RPBE gives the (001) surface of HfTaN [P4/nmm] (remark: on (001), C next to Hf and N, O to Hf) a RPBE energy barrier for dissociative chemisorption of CO(g) of 0.93 eV, a RPBE energy barrier for CO dissociation from the molecularly adsorbed state of 1.65 eV, a transition-state energy E_TS for dissociative adsorption of CO with the RPBE functional of 0.93 eV and a RPBE energy of CO fragments coadsorbed on neighboring sites of 0.75 eV.
RPBE gives a (0 0 1)-oriented surface of Hf₄BN₂ [Cmcm] (remark: on (001), with the saddle 1.76 eV below the gas) a RPBE energy barrier for dissociative chemisorption of CO(g) of 0.00 eV.
RPBE gives a (2 1 0)-oriented surface of B27 titanium monosilicide (remark: on (210), next to Si and Ti) a RPBE energy barrier for dissociative chemisorption of CO(g) of 0.94 eV, a RPBE energy barrier for CO dissociation from the molecularly adsorbed state of 1.89 eV, a transition-state energy E_TS for dissociative adsorption of CO with the RPBE functional of 0.94 eV and a RPBE energy of CO fragments coadsorbed on neighboring sites of -0.84 eV.